Calculated properties

compound; case; functional; remark; ²⁵Mg Fermi contact term a_iso [MHz]; b(²⁵Mg) = (A∥ − a)/2 [MHz]
rock-salt MgO; S_O center, charge +1, spin 1/2, about D2h symmetry, nucleus: Mg with 6 O at 2.10 to 2.11 Å, 3.63 Å from the atom with the most spin, mean of 4 alike; PBEsol on HSE06 geometries; the isotropic part lacks core polarization; 0.56; -0.05
4H-SiC; Mg_Si–Mg_Si center, 4H polytype, charge -1, spin 3/2, on the hexagonal site of Si and the quasi-cubic site of Si, about C1 symmetry, nucleus: Mg with 4 C at 2.05 to 2.17 Å, part of the defect, 2.07 Å from the atom with the most spin; HSE06 hybrid DFT; the isotropic part lacks core polarization; 2.28; 1.03
cubic BN; V_N–Mg_B center, charge +1, spin 1/2, about C3v symmetry, nucleus: Mg with 3 N at 1.91 Å, part of the defect, 2.48 Å from the atom with the most spin; DD-PBE0 on HSE06 geometries; the isotropic part lacks core polarization; -48.1; -5.13